Relaxed structures from a DFT study of interstitial Na at the threading screw (c-type) dislocation in GaN (P63mc)

They can include metastable forms and reference structures, such as a clean host or a free molecule. Learned potentials proposed many of the starting structures, and made any amorphous part.

The defect in the dipole's cell (Ga336N336Na, charge -3), relaxed in r2SCAN:
673
Lattice="17.5781 -19.2567 2.5678 20.6375 19.2567 -2.5087 0 0 10.3674" pbc="T T T"
N 15.396 13.264 -1.423
N 16.976 10.51 -1.35
N 23.313 10.576 -1.288
N 24.897 13.35 -1.278
N 20.152 10.535 -1.244
N 18.576 13.277 -1.212
N 21.733 13.323 -1.162
N 20.136 16.075 -0.968
N 23.301 16.101 -0.99
Ga 13.75 8.688 -0.925
Ga 26.501 8.773 -0.847
Ga 15.351 11.434 -0.819
Ga 15.345 5.942 -0.657
Ga 16.945 8.688 -0.687
Ga 24.916 11.499 -0.711
Ga 24.907 6.008 -0.642
Ga 20.139 8.706 -0.592
Ga 23.321 8.739 -0.646
Ga 18.545 11.438 -0.629
Ga 21.729 11.473 -0.591
Ga 16.957 14.175 -0.614
Ga 18.544 5.954 -0.503
Ga 21.734 5.972 -0.498
Ga 20.13 14.209 -0.473
Ga 23.318 14.232 -0.504
Ga 16.956 3.209 -0.321
Ga 20.15 3.219 -0.271
Ga 23.334 3.237 -0.337
Ga 18.519 16.95 -0.278
N 4.25 3.241 -0.243
Ga 21.703 16.969 -0.234
Ga 12.198 0.467 0.031
Ga 15.386 0.47 0.002
Ga 18.571 0.47 0.011
Ga 21.746 0.48 0.014
N 7.492 3.227 0.067
N 32.859 3.277 0.111
N 9.263 0.394 0.244
Ga 2.627 2.291 0.237
Ga 17.011 -2.279 0.333
Ga 23.384 -2.265 0.363
Ga 5.823 2.287 0.362
Ga 34.464 2.268 0.384
Ga 13.828 -2.275 0.497
Ga 26.558 -2.235 0.55
N 9.047 5.935 0.505
N 31.242 5.995 0.544
Ga 31.269 2.231 0.664
N 29.608 3.244 0.74
N 10.614 8.677 0.688
Ga 24.979 -5.019 0.761
N 8.95 -3.128 0.795
N 10.736 3.206 0.815
N 29.658 8.755 0.783
N 7.432 -5.898 0.943
Ga 12.248 -5.008 0.932
Ga 9.046 2.385 0.88
Ga 7.387 5.027 0.88
Ga 32.881 5.041 0.926
Ga 10.637 -2.233 0.955
N 12.219 5.928 0.972
N 28.063 5.994 1.003
N 13.792 8.668 1.03
Ga 28.133 -5.04 1.147
N 31.414 -3.21 1.075
Ga 8.98 7.767 1.149
N 26.48 8.754 1.107
N 15.399 11.395 1.131
Ga 10.652 -7.747 1.175
N 24.9 11.51 1.243
N 5.818 -3.15 1.328
N 15.371 5.903 1.299
N 24.901 5.964 1.313
N 16.969 8.659 1.266
N 23.313 8.725 1.308
N 18.573 11.418 1.323
N 17.023 14.133 1.336
Ga 29.741 -7.8 1.423
Ga 9.065 -4.968 1.386
N 34.581 -3.231 1.439
Ga 29.702 -2.306 1.395
N 13.799 3.129 1.443
N 26.503 3.176 1.375
Ga 10.579 5.017 1.395
Ga 29.716 5.029 1.397
N 20.146 8.685 1.361
N 21.732 11.475 1.362
N 23.317 14.259 1.449
Ga 7.474 -7.746 1.528
N 18.554 5.918 1.451
N 21.733 5.939 1.457
Ga 12.161 7.774 1.532
N 20.154 14.225 1.48
Ga 31.336 -5.053 1.642
N 28.208 0.326 1.588
N 16.972 3.157 1.636
N 23.337 3.179 1.623
Ga 28.112 7.82 1.599
Ga 13.758 10.516 1.629
N 7.167 -0.363 1.676
N 20.155 3.171 1.685
Ga 26.522 10.58 1.746
N 18.573 16.984 1.678
N 21.732 17.007 1.719
Ga 5.875 -5.016 1.801
N 33.02 -0.469 1.81
N 1.044 -0.406 1.846
N 4.173 -0.383 1.812
Ga 28.171 2.271 1.849
Ga 15.349 7.768 1.835
Ga 15.383 13.226 1.801
Ga 7.399 -2.244 1.904
N 36.116 -0.421 1.873
N 24.96 0.405 1.919
Ga 13.751 5.02 1.87
Ga 26.538 5.048 1.86
Ga 24.933 7.812 1.879
Ga 16.959 10.503 1.88
Ga 23.338 10.56 1.942
N 29.443 -0.407 1.971
N 12.252 0.289 1.986
N 15.413 0.393 1.957
N 18.585 0.415 1.966
N 21.767 0.42 1.968
Ga 18.551 7.775 1.999
Ga 21.747 7.792 2.015
Ga 20.155 10.523 1.989
Ga 18.573 13.239 2.024
Ga 24.931 13.327 1.951
Ga 32.962 -2.364 2.072
Ga 12.229 2.218 2.062
Ga 16.954 5.033 2.101
Ga 23.349 5.049 2.103
Ga 21.741 13.3 2.068
Ga 4.248 -2.271 2.195
N 2.617 2.358 2.193
Ga 20.154 5.041 2.171
Ga 23.327 16.063 2.238
N 15.411 -16.013 2.309
N 18.616 -16.015 2.256
N 17.016 -2.335 2.287
N 20.203 -2.329 2.261
N 23.4 -2.336 2.322
Ga 8.808 0.348 2.321
Ga 15.384 2.286 2.324
Ga 24.966 2.301 2.288
N 5.801 2.384 2.311
N 34.441 2.362 2.344
Ga 20.141 16.041 2.261
N 13.839 -2.356 2.448
Ga 18.572 2.296 2.403
Ga 21.767 2.302 2.4
N 17.003 -13.28 2.523
N 20.21 -13.284 2.522
N 18.612 -5.068 2.493
N 21.803 -5.071 2.529
N 26.623 -2.393 2.525
Ga 31.352 0.35 2.45
N 18.607 -10.545 2.622
N 17.014 -7.802 2.649
N 20.209 -7.809 2.624
N 15.421 -5.071 2.602
Ga 2.603 0.467 2.591
Ga 5.717 0.479 2.595
Ga 34.52 0.451 2.622
Ga 37.664 0.456 2.649
N 13.809 -13.254 2.705
N 23.419 -13.299 2.698
N 21.81 -10.553 2.691
N 15.412 -10.531 2.715
N 24.994 -5.077 2.718
Ga 17.009 -0.452 2.708
Ga 26.573 -0.46 2.676
Ga 20.189 -0.447 2.703
Ga 23.381 -0.439 2.715
N 31.235 2.264 2.733
Ga 17.01 -16.97 2.8
N 13.817 -7.799 2.823
N 23.404 -7.817 2.751
Ga 13.848 -0.455 2.764
N 8.961 2.272 2.838
N 7.416 5.055 2.833
N 25.006 -10.576 2.915
N 12.237 -5.078 2.883
N 10.684 -2.414 2.914
N 32.833 5.073 2.874
N 12.206 -10.512 2.954
N 26.583 -7.852 3.019
Ga 18.62 -3.198 2.984
Ga 21.805 -3.192 3.008
Ga 4.192 3.212 2.984
Ga 18.6 -14.221 3.073
N 10.614 -7.751 3.132
N 28.164 -5.178 3.101
Ga 15.448 -3.204 3.081
Ga 10.72 -0.529 3.119
N 9.024 7.752 3.107
Ga 15.413 -14.228 3.154
Ga 21.785 -14.223 3.156
Ga 17.031 -5.954 3.22
Ga 20.208 -5.952 3.187
Ga 24.997 -3.178 3.164
Ga 17.013 -11.47 3.26
Ga 20.196 -11.468 3.252
Ga 18.612 -8.711 3.271
Ga 21.791 -8.712 3.327
Ga 23.385 -5.952 3.302
N 9.015 -4.977 3.346
N 29.843 -2.704 3.321
Ga 7.37 3.177 3.28
Ga 32.806 3.158 3.293
Ga 13.831 -11.452 3.429
Ga 23.374 -11.478 3.408
Ga 15.433 -8.708 3.369
N 29.784 -7.844 3.378
Ga 13.857 -5.963 3.407
Ga 12.306 -3.231 3.383
N 10.622 4.962 3.356
N 29.643 5.011 3.356
Ga 24.96 -8.736 3.534
N 7.435 -7.736 3.485
N 12.2 7.734 3.49
N 28.07 7.814 3.549
Ga 12.241 -8.691 3.606
Ga 26.527 -6.004 3.587
N 31.423 -5.152 3.585
N 13.794 10.494 3.586
Ga 10.65 -11.455 3.734
Ga 28.128 -3.35 3.652
Ga 8.974 5.918 3.731
N 26.491 10.582 3.698
Ga 10.658 -5.921 3.754
N 5.85 -4.968 3.758
N 27.982 2.211 3.813
N 13.794 4.976 3.828
N 26.468 5.041 3.809
Ga 31.275 5.945 3.776
N 15.379 7.743 3.791
N 24.9 7.809 3.83
N 16.987 10.494 3.833
N 15.423 13.223 3.753
Ga 9.064 -8.681 3.939
Ga 28.146 -8.733 3.854
N 7.436 -2.162 3.862
Ga 29.546 -0.92 3.869
Ga 10.569 8.685 3.917
N 20.16 10.526 3.941
N 23.322 10.563 3.894
N 24.904 13.338 3.904
Ga 29.753 -5.999 3.997
Ga 9.083 -3.155 4
N 33.093 -2.476 3.984
N 12.239 2.176 4.006
Ga 10.56 3.133 4.007
Ga 29.657 3.146 4.018
N 18.563 7.759 3.951
N 21.736 7.783 3.967
Ga 29.7 8.732 4.01
N 18.586 13.262 3.977
N 21.741 13.314 4.021
N 4.265 -2.225 4.149
N 16.968 5.002 4.055
N 20.145 5.017 4.123
N 23.313 5.03 4.055
Ga 7.48 -5.919 4.17
N 31.357 -0.355 4.219
N 24.886 2.259 4.237
Ga 12.152 5.922 4.2
Ga 28.113 5.966 4.216
N 20.153 16.065 4.214
N 23.31 16.095 4.193
Ga 31.395 -3.32 4.31
N 15.381 2.244 4.277
Ga 13.751 8.68 4.259
Ga 26.522 8.737 4.33
N 18.558 2.26 4.356
N 21.729 2.268 4.351
Ga 15.362 11.409 4.364
N 2.66 0.51 4.541
N 5.857 0.541 4.525
N 34.55 0.528 4.541
Ga 15.346 5.938 4.527
Ga 24.932 5.982 4.539
Ga 16.95 8.678 4.497
Ga 23.334 8.726 4.536
Ga 24.926 11.485 4.47
Ga 5.899 -3.168 4.553
N 26.352 -0.581 4.605
N 37.701 0.503 4.598
Ga 26.534 3.233 4.61
Ga 20.146 8.699 4.593
Ga 18.552 11.427 4.558
Ga 21.737 11.465 4.592
Ga 16.961 14.153 4.586
Ga 34.591 -3.334 4.719
N 13.775 -0.505 4.72
N 16.972 -0.491 4.661
N 20.148 -0.488 4.654
N 23.298 -0.495 4.661
Ga 13.743 3.196 4.666
Ga 18.549 5.949 4.68
Ga 21.745 5.964 4.687
Ga 20.136 14.202 4.709
Ga 23.324 14.226 4.678
N 17.002 -16.906 4.759
N 18.595 -3.227 4.939
Ga 33.074 -0.698 4.905
Ga 7.508 -0.399 4.914
N 4.246 3.242 4.941
Ga 16.957 3.207 4.863
Ga 20.154 3.215 4.913
Ga 23.346 3.224 4.852
Ga 18.529 16.943 4.888
Ga 21.711 16.967 4.949
N 18.599 -14.17 5.027
N 15.392 -3.226 5.037
N 21.795 -3.233 4.963
Ga 4.261 -0.443 5.045
Ga 27.953 0.452 4.961
N 15.4 -14.174 5.11
N 21.795 -14.167 5.11
N 20.206 -5.968 5.14
N 25.004 -3.249 5.124
Ga 1.063 -0.454 5.074
Ga 36.094 -0.461 5.112
N 10.466 -0.4 5.098
N 17.002 -11.437 5.213
N 20.202 -11.439 5.205
N 18.606 -8.703 5.224
N 17.004 -5.962 5.173
Ga 12.198 0.465 5.214
Ga 15.386 0.468 5.185
Ga 18.569 0.468 5.193
Ga 21.743 0.473 5.195
Ga 24.902 0.479 5.171
N 15.404 -8.694 5.322
N 21.806 -8.713 5.281
N 23.407 -5.981 5.258
N 12.169 -3.195 5.346
N 7.491 3.228 5.251
N 32.769 3.337 5.276
N 23.402 -11.458 5.362
N 13.8 -11.43 5.381
N 13.797 -5.951 5.363
N 9.265 0.394 5.426
Ga 2.62 2.291 5.42
Ga 18.586 -16.05 5.486
N 25.003 -8.739 5.49
N 26.604 -5.994 5.545
Ga 17.01 -2.281 5.517
Ga 20.199 -2.28 5.489
Ga 23.39 -2.269 5.548
Ga 5.821 2.288 5.546
Ga 15.388 -16.066 5.553
N 12.2 -8.684 5.562
N 28.258 -3.229 5.622
Ga 34.373 2.281 5.583
N 10.605 -11.446 5.691
N 10.594 -5.917 5.712
Ga 18.613 -5.032 5.723
Ga 13.828 -2.277 5.681
Ga 30.625 0.517 5.712
N 9.047 5.94 5.69
N 31.208 6.037 5.735
Ga 16.999 -13.303 5.753
Ga 20.184 -13.298 5.751
N 28.191 -8.755 5.812
Ga 15.429 -5.032 5.832
Ga 21.799 -5.032 5.758
Ga 26.586 -2.267 5.759
Ga 13.815 -13.304 5.922
Ga 23.368 -13.307 5.925
Ga 15.419 -10.542 5.942
Ga 18.601 -10.545 5.853
Ga 21.786 -10.547 5.92
N 9.022 -8.677 5.894
Ga 17.019 -7.786 5.879
Ga 20.202 -7.789 5.854
Ga 24.979 -5.03 5.949
N 10.616 8.686 5.873
Ga 23.386 -7.793 5.981
N 29.795 -6.004 5.956
N 8.952 -3.133 5.978
N 10.735 3.209 5.998
N 29.363 3.465 5.952
N 29.647 8.785 5.966
Ga 24.972 -10.565 6.145
Ga 13.833 -7.782 6.054
N 7.435 -5.909 6.125
Ga 12.246 -5.013 6.115
Ga 10.637 -2.235 6.138
Ga 9.045 2.387 6.064
Ga 7.387 5.029 6.064
Ga 32.875 5.103 6.099
Ga 12.233 -10.536 6.179
N 31.468 -3.309 6.247
N 12.217 5.933 6.156
N 27.977 6.104 6.16
N 13.79 8.677 6.214
Ga 26.563 -7.802 6.252
Ga 28.158 -5.029 6.338
Ga 31.11 2.678 6.263
Ga 8.982 7.772 6.333
N 26.448 8.799 6.282
N 15.397 11.409 6.318
Ga 10.651 -7.757 6.357
N 24.885 11.528 6.424
N 5.822 -3.155 6.511
N 15.368 5.908 6.483
N 24.851 6.02 6.489
N 16.965 8.667 6.45
N 20.134 8.699 6.545
N 23.292 8.749 6.488
N 18.558 11.443 6.51
N 21.72 11.487 6.544
N 16.986 14.194 6.537
Ga 29.74 -7.815 6.609
Ga 9.065 -4.973 6.569
N 13.796 3.131 6.626
N 26.379 3.314 6.552
Ga 10.579 5.02 6.578
Ga 29.615 5.196 6.62
N 18.546 5.924 6.634
N 21.714 5.954 6.639
N 23.308 14.265 6.633
Ga 7.478 -7.758 6.711
N 34.59 -3.269 6.666
Ga 29.882 -2.348 6.743
Ga 12.161 7.779 6.715
N 20.143 14.233 6.663
Ga 31.371 -5.11 6.816
N 33.284 -0.541 6.77
N 27.724 0.613 6.781
N 16.965 3.161 6.819
N 23.294 3.2 6.805
Ga 28.079 7.892 6.784
Ga 13.755 10.527 6.812
N 18.562 16.993 6.846
N 7.171 -0.365 6.858
N 20.138 3.178 6.867
Ga 26.507 10.609 6.93
N 21.72 17.008 6.904
Ga 5.878 -5.022 6.984
N 1.077 -0.408 7.027
N 4.185 -0.385 6.994
Ga 26.484 5.137 7.046
Ga 15.346 7.774 7.019
Ga 15.372 13.24 6.994
Ga 7.401 -2.246 7.087
N 30.363 -0.609 7.101
N 36.21 -0.424 7.059
N 15.406 0.395 7.14
N 18.568 0.417 7.148
N 21.72 0.425 7.149
N 24.838 0.422 7.118
Ga 28.007 2.39 7.088
Ga 13.749 5.023 7.054
Ga 24.91 7.85 7.062
Ga 16.953 10.512 7.065
Ga 23.325 10.577 7.126
Ga 24.922 13.339 7.135
Ga 32.941 -2.295 7.241
N 12.25 0.291 7.169
Ga 12.226 2.22 7.245
Ga 18.546 7.781 7.183
Ga 21.735 7.805 7.197
Ga 20.142 10.54 7.172
Ga 18.547 13.276 7.206
Ga 16.949 5.036 7.284
Ga 23.329 5.066 7.282
Ga 21.73 13.309 7.252
N 18.603 -16.017 7.442
Ga 4.253 -2.274 7.378
N 20.195 -2.33 7.445
N 2.62 2.359 7.377
Ga 20.144 5.047 7.353
Ga 20.121 16.045 7.442
Ga 23.318 16.067 7.421
N 15.37 -16.02 7.514
N 17.012 -2.334 7.471
N 23.382 -2.334 7.506
Ga 8.81 0.349 7.502
Ga 15.379 2.288 7.507
Ga 24.927 2.321 7.451
N 5.804 2.383 7.495
N 34.407 2.352 7.549
N 13.838 -2.354 7.632
Ga 18.562 2.298 7.585
Ga 21.746 2.306 7.58
N 16.998 -13.281 7.707
N 20.208 -13.284 7.705
N 18.611 -5.069 7.676
N 21.802 -5.074 7.713
N 26.607 -2.335 7.726
N 18.607 -10.545 7.806
N 17.015 -7.801 7.831
N 20.209 -7.81 7.807
N 15.421 -5.07 7.785
Ga 26.522 -0.378 7.845
Ga 34.594 0.394 7.772
Ga 2.622 0.467 7.775
Ga 5.725 0.478 7.778
Ga 37.714 0.461 7.84
N 23.42 -13.296 7.882
N 13.805 -13.233 7.875
N 21.81 -10.552 7.875
N 15.413 -10.525 7.894
N 23.407 -7.813 7.936
N 24.997 -5.067 7.903
Ga 13.845 -0.454 7.948
Ga 17 -0.451 7.892
Ga 20.164 -0.447 7.888
Ga 23.321 -0.437 7.901
Ga 16.988 -16.971 7.984
N 13.818 -7.795 8.006
Na 31.962 0.761 7.991
N 8.962 2.273 8.021
N 7.418 5.056 8.017
N 25.009 -10.567 8.1
N 12.204 -10.499 8.135
N 12.237 -5.074 8.066
N 10.683 -2.411 8.098
N 31.151 2.822 8.133
N 32.883 5.213 8.05
N 26.593 -7.826 8.205
Ga 18.615 -3.2 8.168
Ga 21.797 -3.197 8.19
Ga 4.195 3.214 8.167
Ga 15.4 -14.222 8.333
Ga 18.596 -14.221 8.255
Ga 21.784 -14.222 8.34
N 10.613 -7.741 8.314
N 28.184 -5.094 8.291
Ga 15.446 -3.203 8.265
Ga 24.992 -3.164 8.333
Ga 10.72 -0.527 8.303
N 9.026 7.755 8.291
Ga 17.011 -11.469 8.443
Ga 20.196 -11.468 8.435
Ga 17.031 -5.953 8.402
Ga 20.208 -5.954 8.37
Ga 18.612 -8.712 8.454
Ga 21.794 -8.711 8.511
Ga 23.389 -5.947 8.486
N 9.013 -4.972 8.53
Ga 7.372 3.178 8.463
Ga 32.871 3.349 8.543
N 10.624 4.964 8.54
Ga 23.377 -11.474 8.591
Ga 13.833 -11.435 8.609
Ga 15.435 -8.703 8.55
N 29.783 -7.82 8.566
Ga 13.857 -5.96 8.591
Ga 12.306 -3.228 8.567
N 29.568 5.213 8.563
Ga 24.969 -8.723 8.716
N 7.429 -7.722 8.668
N 29.867 -2.537 8.698
N 12.202 7.738 8.673
N 28.04 7.887 8.739
Ga 12.241 -8.68 8.789
Ga 26.55 -5.966 8.761
N 31.429 -5.123 8.769
Ga 28.153 -3.234 8.84
N 13.792 10.506 8.768
Ga 10.643 -11.417 8.922
Ga 10.658 -5.913 8.937
N 5.845 -4.962 8.942
Ga 29.909 -0.518 8.942
Ga 8.975 5.92 8.914
N 26.478 10.611 8.884
Ga 28.149 -8.721 9.039
N 7.433 -2.16 9.046
N 27.97 2.363 9.038
N 13.794 4.978 9.011
N 26.441 5.104 9.006
Ga 31.277 5.997 8.95
N 15.377 7.749 8.974
N 24.885 7.836 9.018
Ga 9.061 -8.659 9.123
N 18.557 7.766 9.135
Ga 10.571 8.69 9.101
Ga 29.749 -5.964 9.176
Ga 9.081 -3.151 9.184
N 32.986 -2.256 9.21
N 12.239 2.177 9.189
Ga 10.561 3.135 9.191
Ga 29.621 3.343 9.151
N 16.966 5.004 9.238
N 23.3 5.045 9.238
N 21.727 7.792 9.15
Ga 29.696 8.756 9.194
N 4.259 -2.223 9.334
N 20.139 5.021 9.307
Ga 7.476 -5.908 9.354
N 24.874 2.292 9.413
Ga 12.153 5.925 9.383
Ga 28.067 6.055 9.419
Ga 31.391 -3.3 9.507
N 15.381 2.246 9.461
N 18.557 2.262 9.54
N 21.725 2.272 9.536
Ga 5.895 -3.164 9.738
N 2.659 0.509 9.727
N 5.856 0.54 9.71
N 16.974 -0.489 9.846
N 20.152 -0.485 9.842
N 26.424 -0.48 9.825
N 34.531 0.495 9.753
N 37.701 0.503 9.791
Ga 13.743 3.198 9.849
Ga 26.5 3.282 9.784
N 17.007 -16.902 9.942
Ga 34.518 -3.228 9.856
N 13.775 -0.502 9.903
N 23.309 -0.485 9.855
Ga 28.102 0.491 9.944
N 18.595 -3.224 10.122
N 21.793 -3.229 10.147
Ga 7.507 -0.399 10.099
N 31.293 0.473 10.13
N 18.605 -14.166 10.209
N 15.392 -3.223 10.22
Ga 32.905 -0.477 10.242
Ga 4.26 -0.444 10.23
N 15.406 -14.163 10.29
N 21.798 -14.166 10.293
N 20.207 -5.966 10.324
N 24.997 -3.231 10.295
Ga 1.062 -0.457 10.261
Ga 36.093 -0.473 10.286
N 10.466 -0.398 10.283
Ga 24.911 0.509 10.322
N 17.007 -11.432 10.397
N 20.206 -11.437 10.388
N 18.608 -8.699 10.407
N 17.007 -5.955 10.356
N 23.409 -5.975 10.442
N 23.403 -11.458 10.545
N 15.412 -8.677 10.504
N 21.809 -8.71 10.464
N 13.799 -5.943 10.546
N 12.169 -3.191 10.529
N 13.821 -11.382 10.563
Ga 15.387 -16.062 10.716
Ga 18.591 -16.044 10.668
N 12.203 -8.665 10.745
N 25.003 -8.738 10.671
N 26.597 -5.995 10.72
Ga 20.198 -2.277 10.673
N 28.197 -3.239 10.799
Ga 17.007 -13.3 10.935
Ga 20.188 -13.295 10.935
N 10.606 -11.396 10.877
N 10.594 -5.909 10.896
Ga 18.615 -5.029 10.907
Ga 21.799 -5.029 10.942
Ga 18.606 -10.542 11.036
N 28.193 -8.747 10.996
Ga 20.204 -7.786 11.038
Ga 15.431 -5.027 11.016
Ga 23.37 -13.307 11.109
Ga 13.861 -13.239 11.117
Ga 15.436 -10.518 11.129
Ga 21.789 -10.545 11.104
N 9.019 -8.655 11.079
Ga 17.025 -7.777 11.063
N 29.79 -5.98 11.136
Ga 13.838 -7.772 11.238
Ga 23.388 -7.79 11.164
Ga 24.972 -10.565 11.328
Ga 12.242 -10.513 11.365
Ga 26.559 -7.803 11.432
